## Ag3CuRu2 [Amm2, no. 38]
mBEEF results
net magnetic moment μ: 0.64 μB per atom

## AuCuFe2O4 [P-6m2, no. 187], +2.4% (0001) biaxial strain, out-of-plane dimension fixed
r2SCAN results
net magnetic moment μ: 1.25 μB per atom

## corundum-type vanadium(III) oxide [R-3c, no. 167]
PBEsol results
net magnetic moment μ: 0.43 μB per atom

## Mn2NiMoO6 [R3], at 2 GPa
PBEsol results
remark: doubtful
net magnetic moment μ: 0.66 μB per atom

## Ti2TaNbNi2Al10 [I4/mmm]
PBEsol+SOC results
net magnetic moment μ: 0.11 μB per atom

## Ni3Cd [I4/mmm, no. 139], constrained to the Ni3Ga lattice
WC results
net magnetic moment μ: 0.18 μB per atom

## NbCo4Ti5 [P4/mmm, no. 123], constrained to the NbCo4Al5 lattice
PBEsol results
net magnetic moment μ: 0.13 μB per atom

## EuMg2 [P6/mmm, no. 191]
N12 results
net magnetic moment μ: 2.39 μB per atom

## SrFeBi2O6 [R3, no. 146], 120° spiral magnetic order
AM05 results
net magnetic moment μ: 0.00 μB per atom

## Mn6S3SeTe2 [Cm, no. 8]
HSE06 results
net magnetic moment μ: 2.50 μB per atom

## MnPd2Al4 [R-3m, no. 166], constrained to the MnNi2Al4 lattice
HSE06 results
net magnetic moment μ: 0.49 μB per atom

## MnGeO2 [Cmc2_1, no. 36], (010) biaxial strain, ε = -2%
rev-vdW-DF2 results
net magnetic moment μ: 0.00 μB per atom

## NpRh2Ge2 [I4/mmm, no. 139], (110) biaxial strain, ε = +0.5%
r2SCAN results
net magnetic moment μ: 0.87 μB per atom

## Ni7Zn [Fm-3m, no. 225]
r2SCAN results
remark: doubtful
net magnetic moment μ: 0.53 μB per atom

## ε-cobalt [P4_132, no. 213], (110) biaxial strain, ε = -1.5%
HSE06 results
net magnetic moment μ: 1.90 μB per atom
measured: unstrained Co (hcp, P63/mmc): saturation moment per atom = 1.7 μB

## BaCo2Sn2 [I4/mmm, no. 139]
r2SCAN results
net magnetic moment μ: 0.26 μB per atom

## Sn2Cr3Se8 [C2/m, no. 12]
M06-SX results
net magnetic moment μ: 0.68 μB per atom

## MnRe2O8 (manganese(II) perrhenate) [P-3m1, no. 164], +1.5% (0001) biaxial strain, out-of-plane dimension fixed
rVV10 results
remark: not the ground state
net magnetic moment μ: 0.45 μB per atom

## V2TiReS8 [Pmm2, no. 25]
rVV10 results
net magnetic moment μ: 0.10 μB per atom

## TiCoCu4 [F-43m, no. 216], constrained to the ZrCoCu4 lattice
r2SCAN results
remark: doubtful
net magnetic moment μ: 0.11 μB per atom

## RhAg3Pd2 [P4/mmm, no. 123]
PBEsol results
net magnetic moment μ: 0.12 μB per atom

## GdCuSi [P6_3/mmc, no. 194]
PBEsol results
net magnetic moment μ: 2.36 μB per atom
measured: GdCuSi (AlB2 type, P6/mmm): saturation moment per atom = 2.3 μB

## Rh5Co7 [P3m1]
r2SCAN results
net magnetic moment μ: 1.41 μB per atom

## MnPd6In [Cmmm, no. 65]
EV93 results
net magnetic moment μ: 0.59 μB per atom